DFT results

According to r²SCAN, FeCu2Ga3 in P4/mmm, no. 123 has a bulk modulus of 145 GPa.
According to MACE-MPA-0 (machine-learned potential), Mn3Co4Ga in I41/amd, no. 141 has a bulk modulus of 176 GPa.
According to GGA-PBEsol, CuHg2GaTe4 in I-4, no. 82 has a bulk modulus of 48 GPa.
According to PET-OMAD-S (machine-learned potential), Y4Sb3Te in Pmm2 has a bulk modulus of 61 GPa.
According to r²SCAN, SrPtSn2Ge in I4mm, no. 107 (on the lattice of SrNiSn2Ge) has a bulk modulus of 103 GPa.
At the rVV10 level, AgNCO in Cmcm, no. 63 shows a bulk modulus of 22 GPa.
According to PET-MAD-S 1.6+D3(BJ) (machine-learned potential), NaMg2InSe4 in Ama2, no. 40 has a bulk modulus of 41 GPa.
According to PET-MAD-S 1.6 (machine-learned potential), AgGa3As2Te2 in P-4m2, no. 115 has a bulk modulus of 53 GPa.
At the GGA-PBEsol level, Lu3CP in Cmcm, no. 63 shows a bulk modulus of 103 GPa.
At the SevenNet-0+D3(BJ) (machine-learned potential) level, BaPbI in R-3m, no. 166 shows a bulk modulus of 16 GPa.
At the r²SCAN level, Rb3KCd2Pb2 in Pm, no. 6 shows a bulk modulus of 13 GPa.
At the PET-MAD-S 1.6 (machine-learned potential) level, LiCa2AlSe4 in I-4 shows a bulk modulus of 35 GPa.
At the MACE-MPA-0 (machine-learned potential) level, MoPd5 in Cmmm, no. 65 shows a bulk modulus of 184 GPa.
According to r²SCAN, HfTiAsSb in P63mc, no. 186 has a bulk modulus of 103 GPa.
According to PET-OMat-S (machine-learned potential), PbMnMgF6 in P312 has a bulk modulus of 64 GPa.
At the BEEF-vdW level, InGa3AsBi3 in Amm2 shows a bulk modulus of 34 GPa.